{"compound": "baddeleyite-type HfO₂", "system": "Nb_{Hf}-Hᵢ associate, total magnetic moment 1 μB for q = -1 and 2 μB for q = -2, metastable configuration at q = -1", "method": "DD-r²SCAN", "remark": "the pair isn't bound at some charges; such values missed their lab check", "vertical emission energy for radiative electron capture at charge state -1 [eV]": 0.48, "vertical defect-to-conduction-band transition energy, initial charge -2 [eV]": 2.51}
{"compound": "additional cobalt atom in the amorphous In₂O₃ matrix", "system": "EF at midgap", "method": "r²SCAN+rVV10 on r²SCAN geometries", "remark": "not checked against measurements; a learned potential made the glass", "energetically favored charge state [e]": 3}
{"compound": "the aqueous oxidation of the Ge-S bond of GeH2(OH)-SGeH3 (a cluster model of GeS2) by H2O2", "system": "3 further explicit waters, etchant at 1 mol/L, multistep oxidation", "method": "r²SCAN-D4/SMD//B3LYP-D4", "remark": "this method missed its lab check; B3LYP-D4 and ωB97M-V disagree, so the saddle may be misplaced", "log₁₀(k_TST/s⁻¹) per bond (25 °C, [etchant] = 1 M)": -2.1}
{"compound": "zircon (O₄SiZr)", "system": "Al_{Si}-V_{O} associate, charge +2, spin 1/2, about C1 symmetry, nucleus: Si with 4 O at 1.61 to 1.68 Å, 3.31 Å from the atom with the most spin", "method": "HSE", "remark": "the isotropic part lacks core polarization", "²⁹Si principal hyperfine coupling constant (smallest in magnitude) [MHz]": 0.37, "middle principal silicon-29 HFC value by magnitude [MHz]": 1.54, "largest-magnitude principal component of A(²⁹Si) [MHz]": 1.66}
{"compound": "quartz (O₂Si)", "space_group": "P3₂21", "system": "Zr_{Si}-V_{Si} associate, ground-state structure at each charge state q", "method": "r²SCAN", "remark": "not checked against measurements", "algebraically smallest eigenvalue of Pij, the elastic dipole tensor, in the 0 charge state (positive if the crystal expands) [eV]": -6.0, "median of the three elastic dipole tensor eigenvalues for the defect with charge 0 (positive when the crystal tends to expand) [eV]": 3.8, "largest principal value of the elastic dipole tensor in charge state 0 (positive for lattice expansion) [eV]": 4.5}
{"compound": "HfZrO4", "space_group": "Pc", "system": "La on Zr's site next to Ta on Hf's site, polar orthorhombic phase, Hf and Zr in alternate (001) planes, charge 0, atom: O with 1 Ta at 1.93 Å, 1 Hf at 2.24 Å and 1 Zr at 2.28 Å, 1.9 Å from the defect", "method": "HSE06 ΔSCF on r²SCAN geometries", "remark": "such values missed their lab check", "O 1s XPS chemical shift vs. the equivalent site in the defect-free crystal [eV]": 0.43, "O 1s XPS chemical shift vs. the mean of all oxygen sites in the defect-free crystal [eV]": 0.19}
{"compound": "A-La₂O₃", "system": "C_{O}, total magnetic moment 0 μB for q = +6 and 1 μB for q = +5, metastable configuration at q = +6", "method": "HSE", "remark": "one charge is never the lowest (negative U); an unsure charge correction; the host also self-traps holes; such barriers missed their lab check, and real ones can be far lower", "hole capture barrier Eb (classical, CCD, initial charge state q = +5) [eV]": 0.06, "Marcus barrier height for hole trapping at the defect with charge +5 [eV]": 0.15}
{"compound": "(10-10) face of AlN whose topmost Al atoms each carry one OH and whose topmost N atoms each carry one H", "system": "band of the rock of CH3 bonded to N (mixed with the antisymmetric N-C stretch of CH3 bonded to N; the 3rd highest in wavenumber of 3 such; 6 modes per cell) at the reacting site after the step O-H* + Hf(NMe2)4 → O-Hf(NMe2)3* + HNMe2, cell area 0.9 nm²", "method": "r²SCAN+rVV10", "remark": "not checked against measurements; noisy force constants; the product may have lower forms", "IR intensity per cell with the field normal to the surface [km/mol]": 2.4}
{"compound": "zinc-blende AsGa", "space_group": "F-43m", "system": "N_{As}-V_{Ga} associate, -1 charge state, C_3v configuration", "method": "HSE06 at r²SCAN's lattice", "remark": "the ground state's spin is unsure; the cell may be too small", "average N–Ga bond length (3 bonds of the defect N, 64-site supercell, single k-point) [Å]": 1.922}
{"compound": "gas-phase dissociative ionization e⁻ + Cr(C2Me2)(CO)4 → Cr(C2Me2)(CO)3 + CO⁺ + 2 e⁻", "system": "C2Me2: 2-butyne", "method": "ωB97M-V//ωB97X-D3(BJ)", "remark": "not checked against measurements; a ground state's spin is unsure", "0 K thermochemical limit for the reaction [eV]": 15.81}
{"compound": "t-O₂Zr", "system": "Nb_{Zr}", "method": "r²SCAN", "remark": "the spin is unsure; this charge state isn't settled", "m_loc(Nb), q = 0, PAW-sphere projection [μ_B]": 0.77, "m_loc(Nb), q = -1, PAW-sphere projection [μ_B]": 1.50}
{"compound": "MoP", "space_group": "P-6m2", "system": "Ag impurity, Δμi ≤ 0 and vacancy E_f ≥ 0 as the only bounds on the rich limits, no limits from other compounds", "method": "optB86b-vdW on r²SCAN geometries", "remark": "the same calculation in r2SCAN missed its lab check; this route is in doubt", "equilibrium Ea for Mo-vacancy-assisted diffusion from the ground-state site, Mo-rich [eV]": 6.60, "equilibrium activation energy for diffusion by the Mo vacancy mechanism, relative to its most stable site (P-rich limit) [eV]": 4.54}
{"compound": "the gas-phase dissociation LaCl2(NHtBu) → LaCl2 + NHtBu", "method": "PBE0-D3(BJ)//ωB97X-D3(BJ)", "remark": "not checked against measurements", "0 K bond dissociation energy [eV]": 3.88}
{"compound": "InAlP₂ (space group P-4m2) in which Zn replaces 3.12% of the In atoms (3.4×10²⁰ cm⁻³)", "system": "periodically doped ordered alloy, neutral impurities, r2SCAN cell parameters from before doping, excluding SOC", "method": "LAK on r²SCAN geometries", "remark": "not checked against measurements", "E_VBM − EF [eV]": 0.131, "conduction band edge energy measured from the Fermi level [eV]": 2.438}
{"compound": "nitrogen-vacancy–fluorine complex near the interface of Al₂O₃-capped GaN(0001)", "system": "N-face GaN(000-1)/Al₂O₃, interface no. 2, 6.2 Å on the GaN side", "method": "TASK", "remark": "one site in one model; a metastable level in HSE06; the same calculation in HSE06 missed its lab check", "thermodynamic charge transition level ε(+2/+1) referenced to the GaN valence band maximum [eV]": 2.67, "thermodynamic charge transition level ε(+1/0) referenced to the GaN valence band maximum [eV]": 1.99}
{"compound": "F-decorated V_O near the interface of HfO₂/SiO₂/Si(001), model 2", "system": "0.0 Å below the upper SiO₂/Si(001) interface (interface 1), in the Si", "method": "HSE", "remark": "one site in one model", "total spin moment in charge state -1 [μ_B]": 0.00, "d(F–Si), shortest bond of the F atom, q = -1 [Å]": 1.678, "IAO partial charge on F (charge state -1) [e]": -0.60}
{"compound": "reaction Co(iPr-amd)2(g) + 12 O2(g) → Co(s) + 12 CO2(g) + 4 HCN(g) + 15 H2(g)", "system": "iPr-amd: N,N'-diisopropylacetamidinate", "method": "rev-vdW-DF2", "remark": "this method missed its lab check, putting depositions too far uphill", "reaction energy without zero-point or thermal corrections [eV]": -36.83, "ΔG_rxn (200 °C, each gas at 1 bar) [eV]": -50.88, "ΔG_rxn (300 °C, each gas at 1 bar) [eV]": -53.18, "ΔG_rxn (400 °C, each gas at 1 bar) [eV]": -55.52}
{"compound": "Co_2 on clean rutile TiO₂(110)", "system": "minimum-energy configuration found, non-reacted with the surface", "method": "HSE06+D3(BJ)//r²SCAN+rVV10", "remark": "the same calculation in r2SCAN+rVV10 missed its lab check; an atom lies within the surface; the lowest form lies wholly beneath the top layer; another search's cluster is lower in this method; the program warned about an electronic state; depends on the slab's thickness", "cluster binding energy per atom vs. separated adatoms on the surface (positive = bound) [eV]": 0.02, "dissociation energy for loss of one atom as an isolated adatom [eV]": 0.04}
{"compound": "a Si vacancy near the interface of Hf0.5Zr0.5O2/SiO2 on Si(001)", "system": "1.7 Å into the Si from interface 1, the upper (001) face of Si against SiO2, at a site bonded to 4 Si", "method": "HSE", "remark": "one site in one model; one charge is only metastable; includes a wider rearrangement of the stack; this method missed its lab check", "trap energy ET − EV for the 0/-1 transition, referenced to the Si valence band [eV]": 1.34, "thermodynamic transition level (0/-1), energy below the conduction band minimum of Si [eV]": -0.21, "thermodynamic transition level ε(0/-1) relative to the valence band maximum of amorphous SiO₂ [eV]": 5.31, "trap level (0/-1) below EC of a-SiO₂ [eV]": 2.17, "thermodynamic transition level ε(0/-1) relative to the valence band maximum of amorphous Hf₀.₅Zr₀.₅O₂ [eV]": 4.44, "trap level (0/-1) below EC of a-Hf₀.₅Zr₀.₅O₂ [eV]": 0.87}
{"compound": "AlGaSb₂", "space_group": "P-4m2", "system": "Ir_{Ga}, ordered alloy, under the most favorable growth conditions for the defect, Δμ_Ir = -1.59 eV and Δμ_Ga = -0.41 eV relative to the elemental phases", "method": "r²SCAN+rVV10 with HSE06 band edges", "remark": "not checked against measurements", "energy of formation for net charge -1 with the electron chemical potential at the VBM [eV]": 4.25, "energy of formation for net charge -2 with the electron chemical potential at the VBM [eV]": 5.52, "energy of formation for net charge -3 with the electron chemical potential at the VBM [eV]": 7.20}
{"compound": "non-crystalline In-Ga oxide of metal composition In:Ga = 3:1", "system": "Ga atom (bonded to 4 O; 3.98 Å from the defect) at an O vacancy with one H 3.7 Å away (charge -1; as H on metal; the missing O was bonded to 2 In and 1 Ga; the metals nearest to the vacant site are In at 2.0 Å, In at 2.0 Å, In at 3.4 Å, In at 3.4 Å and In at 3.5 Å)", "method": "LAK on r²SCAN geometries", "remark": "such values missed their lab check; a learned potential made the glass; metals trap two of the electrons, and in HSE06 such forms are almost never as stable as charge +1", "⁷¹Ga NMR quadrupolar coupling parameter C_Q [MHz]": 14.8}
{"compound": "an O vacancy near the interface of HfO2 on In-terminated InP(001)", "system": "1.2 Å into the amorphous HfO2 from interface 1, the upper cation-terminated (001) face of InP against HfO2, at a site bonded to 2 Hf + 1 In", "method": "HISS", "remark": "one site in one model; a metastable level in HSE06; a nearby site is lower; a lower state of another sort isn't counted; a lower structure may be missing; the same calculation in HSE06 missed its lab check", "thermodynamic charge transition level ε(+2/+1) referenced to the InP valence band maximum [eV]": 1.33}
{"compound": "amorphous indium gallium zinc oxide with an atomic ratio of In:Ga:Zn = 1:2:1", "system": "O atom (bonded to 1 In and 2 Ga; 3.64 Å from the defect) at interstitial H (charge +1; as a hydroxyl; nearest metals Ga at 2.4 Å, Ga at 2.8 Å, Ga at 2.8 Å, Zn at 2.8 Å and Ga at 2.9 Å)", "method": "HSE06 on r²SCAN geometries", "remark": "such values missed their lab check; a learned potential made the glass; includes a lasting rearrangement of the glass", "¹⁷O quadrupolar coupling constant C_Q [MHz]": 5.24}
{"compound": "second transition state in the aqueous cleavage of the Si-O bond of Si(CH3)(OH)2-OSi(OH)3 (a cluster model of a low-k organosilicate) by HF2⁻ with NH4⁺", "system": "3 further explicit waters, etchant at 1 mol/L, its parts already together, associative path; at this point: H transfer", "method": "B3LYP-D4/C-PCM", "internuclear distance of the scissile Si–O bond to the leaving group [Å]": 1.742, "modulus of the imaginary frequency ωi [1/cm]": 460}
{"compound": "amorphous HfO₂/amorphous InGaZn₄O₇ heterostructure", "system": "O atom (bonded to 1 H at 0.99 Å and 3 Hf at 2.14 to 2.40 Å; bonded to the added H; 2.6 Å into the amorphous HfO2 from the interface) at interstitial H (charge +1; 1.8 Å into the amorphous HfO2 from the interface) in a stack", "method": "r²SCAN ΔSCF on HSE06 geometries", "remark": "atoms' shifts narrowly missed their lab check; one small model of the interface", "O 1s chemical shift relative to the same atom in the absence of the defect [eV]": 2.11}
{"compound": "corundum (Al₂O₃)", "system": "Ir_{Al}, charge +2, spin 1, about C1 symmetry, nucleus: O with 3 Al at 1.88 to 2.04 Å and 1 Ir at 1.93 Å, 1.93 Å from the atom with the most spin", "method": "r²SCAN on HSE06 geometries", "eQV_zz/h at the ¹⁷O nucleus [MHz]": -4.80, "site spin magnetisation (Voronoi-cell integration) [electrons]": 0.133}
{"compound": "(111) CaF₂ surface", "system": "ligand transfer F* + Hhfac → hfac* + HF, which hands hfac to a top Ca atom (originally bonded to 7 F), 1.52 nm² surface cell", "method": "r²SCAN+rVV10", "remark": "not checked against measurements", "adsorption energy of the reactant in the initial state, negative when bound [eV]": -0.98, "ΔE (separated reactants → separated products) [eV]": 0.07}
{"compound": "a bilayer of SnSSe (S-Sn-Se from the bottom) on PtSe2 midway between AbC AcB and AbC BaC stacking", "system": "sites lettered from the bottom, anions in capitals, strained to a common lattice", "method": "HSE06-D3(BJ) on r²SCAN+rVV10 geometries", "remark": "not checked against measurements", "out-of-plane potential difference (top minus bottom, in vacuum) [mV]": 354.4}
{"compound": "isolated GaN(100) slab of 8 cation planes built from the B1 (Fm-3m) phase", "system": "2 adsorbed HF per face in a 2×2 cell (36 Å²)", "method": "PBEsol on r²SCAN+rVV10 geometries", "remark": "not checked against measurements; the film left that phase as it relaxed, and what it became depends on the search; sensitive to the arrangement of H", "size of the vacuum-level shift from one face to the other [eV]": 0.01}
{"compound": "pre-reactive complex in the gas-phase reaction of RuCl₄ with (CH₃)₃CNH₂ forming Ru((CH₃)₃CNH)Cl₃ and HCl", "system": "S = 0", "method": "ωB97X-D3(BJ)", "remark": "spin-contaminated", "scissile Ru–Cl bond distance [Å]": 2.23, "Mayer bond order of the Ru–Cl bond broken in the reaction": 1.01, "scissile H–N bond distance [Å]": 1.02, "Mayer bond order of the H–N bond broken in the reaction": 0.94, "Ru-N bond distance (bond that forms during the reaction) [Å]": 2.16, "Ru–N Mayer BO (bond made in the reaction)": 0.49}
{"compound": "CH₃CH(CH₃)N/CoSi₂(110) with mixed Co/Si termination", "method": "rev-vdW-DF2", "net atoms-in-molecules (AIM) charge of the adsorbate [e]": -1.43, "work function change upon adsorption at one adsorbate per 1.21 nm² [eV]": -0.42, "highest harmonic wavenumber of the adsorbate [1/cm]": 3016}
{"compound": "non-crystalline In-Ga oxide of metal composition In:Ga = 1:2", "system": "Ga atom (with a share of the trapped electrons; neighbours O at 1.84, 1.92 and 1.93 Å; nearest metal In at 2.60 Å; 3.58 Å from the defect) at interstitial H (charge -1; as a hydroxyl; nearest metals Ga at 2.4 Å, Ga at 2.5 Å, Ga at 2.6 Å, Ga at 2.6 Å and In at 2.8 Å)", "method": "r²SCAN", "remark": "not checked against measurements; a learned potential made the glass; metals trap two of the electrons, and in HSE06 such forms are almost never as stable as charge +1; includes a lasting rearrangement of the glass; without the cell's charged background, about 0.2 eV higher per unit of positive charge; with the core hole its sign may differ", "Ga 1s XPS binding energy shift (initial-state approximation) referenced to the mean of all Ga sites in the defect-free film [eV]": -0.07, "initial-state chemical shift of the Ga 1s XPS binding energy from the same atom's defect-free value [eV]": -0.22}